## GeSi₃ in No. 115, interstitial Mg (Mgᵢ), an ordered alloy, in the growth that favours it most, with chemical potentials relative to the elements of -0.53 eV for Mg
r2SCAN with HSE06 band edges results
remark: a lower state may be missing; not checked against measurements
formation energy with Fermi level at valence band top (charge +2): 1.37 eV
formation energy with Fermi level in mid gap: 2.29 eV

## 4H-silicon carbide, Cl atom occupying a C lattice site (ClC), 4H polytype, charge +2, spin 1/2, on the hexagonal site of C, about Cs symmetry, nucleus: Si with 4 C at 1.87 to 1.90 Å, 3.15 Å from the atom with the most spin, mean of 2 alike
HSE results
remark: the isotropic part lacks core polarization
isotropic ²⁹Si hyperfine coupling a: -20.5 MHz
axial ²⁹Si hyperfine coupling b (A∥ = a + 2b): -1.40 MHz

## amorphous In-Ga-Zn-O (In:Ga:Zn = 5:1:3), In atom (bonded to 6 O; 2.73 Å from the defect) at an O vacancy holding two H (charge +2; as one H on metal and a hydroxyl; the missing O was bonded to 3 In and 1 Zn; nearest metals In at 2.0 Å, In at 2.5 Å, In at 2.6 Å, Zn at 2.6 Å and In at 3.6 Å)
HSE06 on r2SCAN geometries results
remark: such values missed their lab check, which had only other elements; a learned potential made the glass
quadrupole coupling C_Q of ¹¹⁵In: -188 MHz

## In-Zn-O in the amorphous phase (In:Zn at. ratio 1:3), Zn atom (bonded to 3 O; to 4 O without the defect; 2.76 Å from the defect) at interstitial H (charge -1; as a hydroxyl; nearest metals In at 2.4 Å, Zn at 2.5 Å, Zn at 2.6 Å, Zn at 2.8 Å and Zn at 2.9 Å)
LAK on r2SCAN geometries results
remark: such values missed their lab check; a learned potential made the glass; it may ionize in a larger cell; metals trap two of the electrons, and in HSE06 such forms are almost never as stable as charge +1; includes a lasting rearrangement of the glass; the sign means little, as η is near 1
quadrupole coupling C_Q of ⁶⁷Zn: -19.6 MHz

## gaseous BH2(NHMe), name: (methylamino)borane
PBE0-D3(BJ)//ωB97X-D3(BJ) results
remark: not checked against measurements
adiabatic ionization energy: 9.60 eV

## Ga-Zn-O in the amorphous phase (Ga:Zn at. ratio 1:1), O atom (bonded to 2 Ga and 1 Zn; 2.28 Å from the defect) at interstitial H (charge +1; as a hydroxyl; nearest metals Ga at 2.4 Å, Ga at 2.4 Å, Ga at 2.9 Å, Ga at 3.1 Å and Ga at 3.7 Å)
LAK on r2SCAN geometries results
remark: such values missed their lab check; a learned potential made the glass
quadrupole coupling C_Q of ¹⁷O: 3.95 MHz

## Ru(0001)-p(2×2)-O (θ = 1/4, hcp sites), surface O atom (bonded to Ru, and to Si of the adsorbate; 0.9 Å above the adsorbate-free surface's top heavy atom) beside reacted SiI4 (split into ISi (on O and Ru) and 3 × I (on Ru)), coverage 0.99 per nm²
RPBE ΔSCF on r2SCAN+rVV10 geometries results
remark: its lab check passed, but had no case like this; other products may be lower
core-level O 1s binding energy (from the Fermi level, calibrated to one measured line): 529.41 eV

## ligand substitution [Pd(H₂O)₄]²⁺ + SO₄²⁻ ⇄ [Pd(SO₄)(H₂O)₃]⁰ + H₂O in aqueous medium, ligand, in any protonation state: sulfate
ωB97M-V/SMD//B3LYP-D4 with 12 explicit outer waters results
remark: this method missed its lab check; the method's mean absolute error on like measurements is 1.8 log units; a structure keeps a stray imaginary mode
log10 of the binding constant at 25 °C: 7.4
standard Gibbs energy of reaction at 25 °C: -42.3 kJ/mol

## amorphous Hf2Si2O5N2, reaction Hf-N + H2O → Hf-OH + H-N of one molecule with one Hf-N bond, at one 2.08 Å bond picked for a low transition state and for a low product, with the attacked Hf bonded to 3 N and 2 O, and the leaving N to 1 Si and 2 Hf at angles of 97° and 117° to the bond
PBE0-D3(BJ) on r2SCAN+rVV10 geometries results
remark: not checked against measurements; a learned potential made the glass; other bonds change too; the search is unsure in glasses with a metal
energy of the molecule beside the bond before it reacts (relative to the free gas and the empty glass): -0.77 eV

## gaseous AsFCl⁺, singlet, cation of: chlorofluoroarsenic
ωB97X-D3(BJ) results
zero-point energy: 0.099 eV

## fluorine-passivated Si(100)-2×1 surface with a single F on every dimer atom, C atom (in C2H6Ga; bonded to 3 H and Ga; one of 2 alike) of reacted GaMe3 (split into C2H6Ga (on Si) and CH3 (on Si)), coverage 0.85 per nm²
HSE06 ΔSCF on r2SCAN+rVV10 geometries results
remark: its lab check passed, but had no case like this; other products may be lower
core-level C 1s binding energy (from the vacuum level of the adsorbate-free surface, calibrated to one measured line): 289.35 eV

## free-standing porous graphene (one hexagon of six atoms removed, all 6 edge atoms singly H-terminated) with one HF molecule on it
RPBE-D3(0) on r2SCAN+rVV10 geometries results
remark: r2SCAN+rVV10 missed its lab check on the few such cases measured; partly strain, at r2SCAN+rVV10's lattice constant
energy relative to the free gas (at the transition state for passing through): 0.71 eV
barrier to pass through the sheet from its physisorption well: 0.94 eV